Crystal  Space group  System  Method  Remark  Result
β-Li₃Sb (1 1 0) surface  -  film thickness 13.9 Å  DFT-PBE  -  average nearest-neighbor distance 2.746 angstrom; film thickness measured between the outermost atomic centers 11.85 angstrom; shortest interatomic contact 2.680 angstrom
Cr1 N3 Sr3 (0001) surface  No. 176  film thickness 7.9 Å  DFT-PBE  doubtful  average nearest-neighbor distance 2.124 angstrom; film thickness measured between the outermost atomic centers 5.172 angstrom; shortest interatomic contact 1.728 angstrom
In2AlAs2Sb  Imm2  (010) surface, 8.7 Å film  DFT-PBEsol  -  average nearest-neighbor distance 2.594 angstrom; film thickness measured between the outermost atomic centers 7.152 angstrom; shortest interatomic contact 2.509 angstrom
Al1 As1 P1 Sc1 (1 0 0) surface  No. 31  film thickness 6.1 Å  DFT-PBEsol  -  average nearest-neighbor distance 2.413 angstrom; film thickness measured between the outermost atomic centers 4.669 angstrom; shortest interatomic contact 2.305 angstrom
Ge2 Sb4 Se3 Te5  No. 8  freestanding sheet, 1L  r²SCAN+rVV10  -  average nearest-neighbor distance 2.884 angstrom; vertical height h between the lowest and highest atoms 11.00 angstrom; unit-cell parameter a 4.128 angstrom; cell length b 7.136 angstrom
Hf6 S1 Se10 Te1  -  freestanding sheet  DFT-PBE  -  average nearest-neighbor distance 2.665 angstrom; vertical height h between the lowest and highest atoms 3.466 angstrom; unit-cell parameter a 7.570 angstrom; cell length b 9.984 angstrom; mean interatomic distance between tellurium and its 3 nearest neighbouring atoms 2.906 angstrom; mean interatomic distance between sulfur and its 3 nearest neighbouring atoms 2.552 angstrom
Cu1 O1 (101̄0) surface  No. 186  film thickness 5.4 Å  DFT (LDA)  -  average nearest-neighbor distance 1.804 angstrom; film thickness measured between the outermost atomic centers 3.695 angstrom; shortest interatomic contact 1.801 angstrom
fcc Ti (1 1 1) surface  -  film thickness 4.7 Å  DFT-PBE  -  average nearest-neighbor distance 2.671 angstrom; film thickness measured between the outermost atomic centers 2.079 angstrom; shortest interatomic contact 2.671 angstrom